Computed values

strontium niobium nitride (Sr2NbN3) (C2/c) by r²SCAN → specific heat (300 K) 0.396 kJ/(kg K)
Mg2HfO4 (C2/m) by r²SCAN → specific heat (300 K) 0.452 kJ/(kg K)
Cd8Te7Se (F-43m) by r2SCAN+rVV10 → specific heat (300 K) 0.208 kJ/(kg K)
thiospinel CoRh2S4 (Fd-3m) by r²SCAN → specific heat (300 K) 0.391 kJ/(kg K)